vdW-DF-C09 run on Ba2ScTaO6 (space group P4/mmm), neutral O vacancy (next to 2 Sc), 30-atom cell (remark: doubtful: the moment doesn't fit the electron count, so bands are partly filled on this k-mesh) finished: net μ_spin per cell = 1.032 μB, maximum spin magnetic moment on a single atom = 0.210 μB
PBEsol run on B32 ZnLi finished: DOS near EF (about ±0.4 eV) = 0.323 states/eV per atom
PET-OMat-S (machine-learned potential) run on NiPtV (space group C2/c, monoclinic), (001)-oriented surface, 10.7 Å film finished: surface energy per unit area = 2.05 J m⁻²
r2SCAN run on Pt4Pd (space group C2/m), (100) surface, 12.0 Å film finished: workfunction = 5.54 eV
r2SCAN run on Sn₆S₃SeTe₂ (space group P-1, triclinic), neutral Se on the S site (Se_S) (site 2 of 2), 24-atom cell, from the pure elements (remark: doubtful: it includes the strain energy of another functional's geometry) finished: defect formation enthalpy ΔHf = 0.16 eV
rev-vdW-DF2 run on PtSn₂S₅Se (space group P3m1, trigonal), Fe dopant on a Pt site (Fe_Pt), 1 in 4 (remark: doubtful) finished: net μ_spin per cell = 2 μB
PBE run on Ga₄InP₅ (space group Imm2, orthorhombic) finished: lowest Γ-point phonon frequency excluding acoustic modes (imaginary reported as negative) = 67.55 1/cm
LDA run on t-hafnia, Y dopant on a Hf site (Y_Hf), 1 in 8 (remark: doubtful) finished: net μ_spin per cell = 0.001 μB, maximum spin magnetic moment on a single atom = 0.000 μB